HfSiO₄ (#88) (on the lattice of TiSiO4) was studied in HSE06+BSE, where its binding energy of the lowest Q = 0 exciton equals 0.986 eV, its lowest bright exciton energy equals 6.154 eV and its n at 589 nm including e–h interaction equals 1.965.

MgGeP₂O₈ (#12) (-1% uniaxial strain along [001]) was studied in HSE06+BSE, where its binding energy of the lowest Q = 0 exciton equals 0.816 eV and its n at 589 nm including e–h interaction equals 1.786.

Measurements on unstrained SiO2 (amorphous, fused quartz) find a refractive index of 1.46 (visible). Measurements on unstrained SiO2 (α-quartz, P3121) find an exciton binding energy of 0.6 eV (single crystal, approximate, absorption edge minus first exciton peak). orthorhombic tridymite (SiO₂) (#20) (-2% biaxial strain in the (100) plane) was studied in HSE06+BSE, where its binding energy of the lowest Q = 0 exciton equals 1.322 eV and its n at 589 nm including e–h interaction equals 1.557.

SrBr₂ (#136) (on the lattice of CaBr2) was studied in HSE06+BSE, where its binding energy of the lowest Q = 0 exciton equals 1.000 eV and its n at 589 nm including e–h interaction equals 1.929.

K₃Cl₂Br (#164) was studied in HSE06+BSE, where its binding energy of the lowest Q = 0 exciton equals 1.046 eV, its lowest bright exciton energy equals 4.693 eV and its n at 589 nm including e–h interaction equals 1.736.

Measurements on unstrained ZrSiO4 (zircon, I41/amd) find a refractive index of 1.923 (at 589 nm, approximate). zircon-type ZrSiO₄ (+3% biaxial strain in the (110) plane) was studied in HSE06+BSE, where its binding energy of the lowest Q = 0 exciton equals 0.868 eV, its lowest bright exciton energy equals 5.655 eV and its n at 589 nm including e–h interaction equals 2.054.

As measured, unstrained CaO (lime, rock-salt, Fm-3m) has a refractive index of 1.846 (at 530 nm). Within HSE06+BSE, CaO (+3% shear strain between [110] and [001]) is found to have a binding energy of the lowest Q = 0 exciton of 0.479 eV, a lowest bright exciton energy of 5.088 eV and a n at 589 nm including e–h interaction of 2.025.

ZnSc₂O₄ (#160) was studied in HSE06+BSE, where its binding energy of the lowest Q = 0 exciton equals 0.521 eV, its lowest bright exciton energy equals 4.340 eV and its n at 589 nm including e–h interaction equals 2.032.